Formula; Case; Method; Remark; Energy change on filling the oxygen vacancy from ½N2 (charge 0 before and -1 after, Fermi level at the conduction band edge, negative if favourable) [eV]; Energy change on filling the oxygen vacancy from ½N2 (charge +2 before and -1 after, Fermi level at the conduction band edge, negative if favourable) [eV]
substitutional nitrogen impurity (N_O) in amorphous InGaZnO4 prepared by melt quenching at 3 K/ps; O site originally coordinated by Ga (1.85 Å) and three Zn (2.03, 2.07 and 2.09 Å); DD-PBE0; "a learned potential made the glass; not checked against measurements, and a related check on crystals missed; one site in one model"; -0.82; -1.21